Calculated properties

fluorinated MgO(111), with 13.1 bridging F per nm², recoil ejection of MgF3 from the surface, outward-normal kick to the whole MgF<sub>3</sub> group incl. shared ligands, 3 Mg-O and 6 F-Mg bonds to the surface, Mg 0.96 Å below the highest atom, 0.91 nm² cell, 0 K by PBEsol on r2SCAN geometries (remark: not checked against measurements) -> unrelaxed removal energy of neutral MgF<sub>3</sub> (all atoms fixed) 13.89 eV
OH- and H-passivated Si(100)-2×1 (one of each per dimer, OH lining one side of the row and H the other), C atom (in C4H12NSi; bonded to 3 H and C; one of 2 alike) of the adsorbed product of the step O-H* + SiH2(NEt2)2 → O-SiH2(NEt2)* + HNEt2, adsorption density 0.85 nm⁻² by PBEsol ΔSCF on r2SCAN+rVV10 geometries (remark: its lab check passed, but had no case like this; the surface is metastable, as it has a lower form; the product may have lower forms) -> binding energy E<sub>b</sub> of the carbon 1s level with respect to the vacuum level of the surface without adsorbates (calibrated to one measured line) 289.70 eV